Calculated properties

Within r2SCAN+rVV10, t-HfO2 (P42/nmc) (clamped to the polar phase's (101) plane at +1% biaxial strain, in its own lowest orientation) is found to have a mass per unit volume of 10.539 g/cm^3 and an effective polar phonon frequency of 144 cm⁻¹.